Compound & Space group & System & Theory & Remark & Result \\
\hline
amorphous InZnO_x (In/Zn = 1/5) & - & Zn atom (bonded to 4 O; 3.45 Å from the defect) at an O vacancy (charge +2; the missing O was bonded to 4 Zn; nearest metals Zn at 2.1 Å, Zn at 2.4 Å, Zn at 2.5 Å, Zn at 3.1 Å and Zn at 3.2 Å) & DFT-r2SCAN & such values missed their lab check; a learned potential made the glass; includes a lasting rearrangement of the glass & quadrupole coupling C_Q of ⁶⁷Zn -14.5 MHz; field-gradient asymmetry η 0.56 \\
reaction Ti(N(CH3)2)2Cl2* → Ti(N(CH3)2)Cl2* + N(CH3)2* on Al-terminated γ-TiAl(110) precovered with 3.7 CH3CH(CH2)CH3 per nm² & - & 1.37 nm² of surface per periodic cell & harmonic transition-state theory on r2SCAN+rVV10//rev-vdW-DF2 & the same calculation in rev-vdW-DF2 missed its lab check on clean surfaces' barriers; the surface itself rearranges; the layer rearranges into a higher form than its reference, and a lower one may exist; may include a further rebuilding of the surface; the slab's lower magnetic state isn't used; may be too fast, as any rise to the separated fragments isn't counted & log10 of the forward rate constant in s⁻¹ (200 °C) -13.2; log10 of the forward rate constant in s⁻¹ (300 °C) -9.5; log10 of the forward rate constant in s⁻¹ (400 °C) -6.8; log10 of the reaction probability per collision from the gas (300 °C, if the layer doesn't block it) -22.7 \\
gas-phase dissociative ionization e⁻ + TeCl(NHtBu) → Te(NHtBu) + Cl⁺ + 2 e⁻ & - & - & ωB97M-V//ωB97X-D3(BJ) & not checked against measurements & thermochemical threshold energy at 0 K 15.75 eV \\
θ-TaN(0001) with 1 ML NH on the bulk-continuation N sites & - & reaction N-H* + InMe3 → N-InMe2* + CH4 (first ligand exchange), cell cross-section 0.89 nm² parallel to the surface & r2SCAN+rVV10 & a structure isn't fully relaxed; its electronic state is in doubt & H-C distance at the transition state (a bond that the reaction forms) 1.50 Å; In-N distance at the transition state (a bond that the reaction forms) 2.37 Å; N-H distance at the transition state (a bond that the reaction breaks) 1.26 Å; In-C distance at the transition state (a bond that the reaction breaks) 2.49 Å; lower bound on the transition state's imaginary frequency 1310 cm-1 \\
cubic TaC & - & interstitial He atom, ground-state configuration along the migration path & RPBE & not checked against measurements & relaxation volume 6.2 Å³ \\
an O vacancy near the interface of SiO2 on Si(001) (model 3) & - & 0.4 Å into the amorphous SiO2 from interface 1, at a site bonded to 2 Si & TASK & one site in one model; a metastable level in HSE06; the same calculation in HSE06 missed its lab check & transition level above valence band of Si (+2/+1) 0.06 eV \\
h-BN & P6$_{3}$/mmc, #194 & defect pair of an Al-on-B substitution and a Be-on-B substitution, at the measured lattice, charge 0, spin 1/2, about C1 symmetry, nucleus: N with 1 B at 1.41 Å, 1 Be at 1.59 Å and 1 Al at 1.79 Å, with the most spin & PBEsol on HSE06 geometries & - & isotropic ¹⁴N hyperfine coupling a 11.5 MHz; axial ¹⁴N hyperfine coupling b (A∥ = a + 2b) 26.6 MHz; quadrupole coupling eQVzz/h of ¹⁴N 3.87 MHz; net spin on the atom (in its Voronoi cell) 0.535 electrons \\
clean Ta(110) single-crystal surface & - & ordered monolayer of the alkyne C14H26 (R-C≡CH → RCC* + ½ H2, R = dodecyl), 5.21 molecules/nm², 2 per cell & BEEF-vdW on rev-vdW-DF2 geometries & not checked against measurements & reaction energy per molecule (from the uncoated surface and the gas, negative if favourable) -4.19 eV; work function of the uncoated surface 5.01 eV \\
α-Al$_{2}$O$_{3}$(0001) (hydroxylated, bridging OH: 15.3 nm⁻²) & - & band of the bend of OH bonded to two Al (mixed with the Mo-F stretch of F bonded to Mo; the 4th highest in wavenumber of 4 such; one mode per cell) at the reacting site before the step O-H* + O-MoF5* → (O)2MoF4* + HF (earlier: MoF6 binds at O-H and loses F as HF), cell covering 1.4 square nanometres & r2SCAN+rVV10 & less sure, as it couples to atoms that were held & share of the named motion in the band 57 % \\
hexagonal Ru & P6$_{3}$/mmc, #194 & Mn impurity on the (0001) surface, A step (close-packed, square microfacet) of the unreconstructed stepped (01$\bar{1}$9) surface, 10.5 Å mean terrace width, A/B steps alternating, 1 Mn every 8.1 Å along the step, referenced to substitutional Mn on a mid-terrace Ru site in the top layer & RPBE on rescaled PBEsol geometries & not checked against measurements; a single point with large forces left, so relaxing it would change the energy & site energy (in place of a step-edge Ru atom) -0.21 eV; site energy (in place of a top-layer Ru atom at the step's foot) 0.11 eV; site energy (attached to the step as an adatom, with the extra Ru atom at the bulk's energy) -0.18 eV; site energy (as an adatom on the terrace, with the extra Ru atom at the bulk's energy) 0.68 eV \\
polar orthorhombic (Pca21) HfO$_{2}$ with Mg on 3.12% of the cation sites and Ta on 6.25% of the cation sites & - & mechanically free, single Hf$_{29}$Ta$_{2}$MgO$_{64}$ SQS, monodomain, long axis as 1, polarization as 3, sign of P taken from the fluorite reference & DFT (LDA) & not checked against measurements & elastic constant C44 94 GPa; elastic constant C55 98 GPa; elastic constant C66 139 GPa \\
initially bare 4H-SiC(11-20), after adsorbing 22.4 H per nm² & - & 1.07 nm² cell & r2SCAN+rVV10 & a rebuilt layer, which a real surface needn't reach & mean Bader charge before the modification (surface Si bonded to 1 H of the added atoms) 2.75 e; mean Bader charge after the modification (surface Si bonded to 1 H of the added atoms) 2.89 e; mean length of the intact back bonds to C before the modification (surface Si bonded to 1 H of the added atoms) 1.794 Å; mean length of the intact back bonds to C after the modification (surface Si bonded to 1 H of the added atoms) 1.865 Å \\